{"formula": "TaIrGe", "sg": "F-43m", "case": "Pt substituting for Ir, 1 in 8", "xc": "revTPSS", "remark": "doubtful: it includes the strain energy of another functional's geometry", "ΔE_sub [eV]": 1.0}
{"formula": "H-phase Ti2AlC", "case": "substitutional Mg on the Ti site (Mg(Ti)), substituted fraction x = 1/16", "xc": "PET-OMAD-S (machine-learned potential)", "ΔE_sub [eV]": 2.4}
{"formula": "MgCrGaS4", "sg": "Imma", "case": "Sb substituting for S (next to 1 Cr, 2 Ga and 1 Mg), 1 in 16", "xc": "PET-OMat-S (machine-learned potential)", "ΔE_sub [eV]": 2.7}
{"formula": "Ca3Zn4", "sg": "C2/m", "case": "substitutional Li on the Zn site (Li(Zn)) (8-fold site), substituted fraction x = 1/20", "xc": "hybrid DFT (HSE06)", "ΔE_sub [eV]": 0.4}
{"formula": "Zr5InPb3", "sg": "P63/mcm", "case": "Hg substituting for In, 1 in 4", "xc": "AM05", "remark": "doubtful: it includes the strain energy of another functional's geometry", "ΔE_sub [eV]": 0.0}
{"formula": "TiAg2Cu3Al4", "sg": "Cm", "case": "substitutional Cd on the Ag site (Cd(Ag)) (13-fold site), substituted fraction x = 1/6", "xc": "hybrid DFT (HSE06)", "ΔE_sub [eV]": 0.3}
{"formula": "1T-hafnium disulfide", "case": "substitutional Ir on the Hf site (Ir(Hf)), substituted fraction x = 1/9", "xc": "DFT (r2SCAN)", "remark": "doubtful: it includes the strain energy of another functional's geometry", "ΔE_sub [eV]": 5.4}
{"formula": "chalcopyrite CuBS2", "case": "substitutional Al on the B site (Al(B)), substituted fraction x = 1/10", "xc": "TM", "remark": "doubtful: it includes the strain energy of another functional's geometry", "ΔE_sub [eV]": -1.3}